transition-state theory on RPBE//r2SCAN+rVV10 gives the etch step (*O)2Si(CH3)2 + HF(g) + NH3(g) → (*O)2SiF(CH3) + CH4(g) + NH3(g) (HF replacing CH3, with NH3 as the proton's relay) on amorphous SiO2 with 4.1 Si-CH3 per nm² (at the Si that starts bonded to O at 1.64, O at 1.65, C at 1.84 and C at 1.85 Å, whose 1.84 Å bond breaks, 1.45 nm² cell) (remark: r2SCAN+rVV10 missed its lab check on barriers; a higher saddle may lie on the way; may include the release of crowding strain; one patch of a glass that a learned potential made; one site of one small amorphous model) a log10 of the rate constant of crossing the barrier in s⁻¹ (from the adsorbed state, 25 °C) of -17.0, a log10 of the rate constant of crossing the barrier in s⁻¹ (from the adsorbed state, 250 °C) of -5.0 and a log10 of the rate constant of crossing the barrier in s⁻¹ (from the adsorbed state, 600 °C) of 1.3.
transition-state theory on RPBE//r2SCAN+rVV10 predicts that the etch step (*Si)SiHF2 → *SiH + SiF2(g) (SiF2 leaving) on Si(111) covered by 1 ML H (one per top Si atom) (A = 1.15 nm² per surface cell) (remark: r2SCAN+rVV10 missed its lab check on barriers) has a log10 of the rate constant of crossing the barrier in s⁻¹ (25 °C) of -22.9, a log10 of the rate constant of crossing the barrier in s⁻¹ (250 °C) of -7.5 and a log10 of the rate constant of crossing the barrier in s⁻¹ (600 °C) of 0.7.
transition-state theory on r2SCAN+rVV10 predicts that the reaction Si3H8(g) + H* → SiH3* + Si2H6(g) (exchange with a surface group; the molecule's Si atom gives one of its own H atoms to the leaving group, and takes the surface's) at a surface Si atom on Si(001)-(2×1):H with a single Ge atom directly beneath the reaction site (lateral cell area of 2.36 nm²) (remark: not checked against measurements; a higher saddle may lie on the way; a lower path may exist) has a log10 of the rate constant of crossing the barrier in s⁻¹ (from the adsorbed state, 800 °C) of 4.0 and a log10 of the rate constant of crossing the barrier in s⁻¹ (from the adsorbed state, 1000 °C) of 5.3.